Computed values

r2SCAN with half a core hole gives an O atom (neighbours Ga at 1.88 Å (which has 4 O), Ga at 1.92 Å (5 O), In at 2.11 Å (4 O); 3.41 Å from the defect) at an O vacancy (charge 0; the missing O was bonded to 2 In and 2 Zn; nearest metals In at 1.8 Å, In at 2.2 Å, Zn at 2.5 Å and Zn at 2.6 Å) in low-density amorphous InGaZnO₄ (5.24 g/cm³) (smeared by 1 eV, energy axis anchored to the peak position measured for ZnO) (remark: not checked against measurements; a learned potential made the glass) a peak cross-section of the O K-edge absorption (1st of 4 peaks) of 0.38 Mb, a peak cross-section of the O K-edge absorption (2nd of 4 peaks) of 0.90 Mb, a peak cross-section of the O K-edge absorption (3rd of 4 peaks) of 1.26 Mb and a peak cross-section of the O K-edge absorption (4th of 4 peaks) of 0.56 Mb.